HSE gives MgBeCd2Te4 (P3m1) a computed Eg of 2.1 eV.